crystal & space group & system & functional & result \\
\hline
AgAuCu3In & P-3m1 & P-3m1 order with 0% unlike pairs & PET-OMat-S (machine-learned potential) & volume 15.5 Å^3/atom \\
Y$_3$SiN & Cmcm, no. 63 & under biaxial strain of +0.5% in the (001) plane & PET-OMat-S (machine-learned potential) & total energy per atom referenced to zero strain 0.435 meV per atom; average in-plane stress (σ$_{xx}$ + σ$_{yy}$)/2 (tensile > 0) 0.669 GPa \\
MgHg$_2$Zn$_3$Te$_6$ (magnesium mercury zinc telluride) & Pmm2, no. 25 & at 2 gigapascals & GLLB-SC & hole effective mass (harmonic mean over directions) 0.216 m_0 \\
orthopyroxene MgGeO$_3$ & - & (001) plane strained biaxially by -2.25%, remaining dimensions unchanged & PET-OMAD-S (machine-learned potential) & lowest zone-center optical phonon frequency (negative if imaginary) 36.98 cm-1 \\
L10 FeNi & P4/mmm, no. 123 & uniaxial ε_[110] = +2.25%, ε$_⊥$ = 0 & MEAM (force field) & total energy per atom referenced to zero strain 4.058 meV per atom; axial stress under uniaxial loading (tensile positive) 4.904 GPa \\
intermetallic In$_5$Ga$_3$Bi$_8$ & C2/m, no. 12 & - & HSE12 & calculated bandgap energy 0.00 eV \\
Sn$_3$SSe$_3$Te$_2$ & P3m1, no. 156 & ordered, space group P3m1, 12% unlike pairs & HSE06+D3(BJ) & electronic density of states near the Fermi level (within about 0.4 eV) 0.143 states/eV per atom \\
intermetallic Ir$_5$NiCu$_4$ & P3m1, no. 156 & - & HSEsol & volume 12.8 Å^3/atom \\